{"formula": "Cs2RuAsH6", "sg": "P-3m1", "xc": "r2SCAN", "Bader charge of H [e]": -0.16}